When RuNiGeSi [Pm, monoclinic] is calculated with DFT (PBE), the mean distance from Ru to its 5 nearest neighbours is 2.464 Å.